Calculated properties

Q: What does AM05 give for tetragonal MoWN2 [P4/mmm] (on the lattice of ZrWN2)?
A: The near-Fermi-level density of states (DOS, window half-width ≈ 0.2 eV) is 0.769 states/eV per atom and the average Fermi velocity is 5.089 10⁵ m/s.

Q: What does GGA-PBEsol give for rhombohedral Ba2BiTaO6 [R-3] (+0.8% biaxial strain in the (0001) plane)?
A: The ε⊥ (normal to the (0001) plane) is -0.785 %.